| crystal | space group | system | method | remark | result |
|---|---|---|---|---|---|
| Sr3MoO6 | R-3 | La(Sr) center, substituted fraction x = 1/12 | mBEEF | - | calculated maximum bandgap in the neighbourhood of the Fermi energy 2.587 eV; calculated electronic gap between occupied and empty levels 0.411 eV |
| RbPtO6I | P312 | - | MACE-MPA-0 (machine-learned potential) | without LO-TO splitting | highest phonon wavenumber at q = 0 (without LO–TO splitting) 589 cm^-1 |